DFT results

orthorhombic LiSiB (Pnma) by r²SCAN -> mean atomic volume 10.6 A^3/atom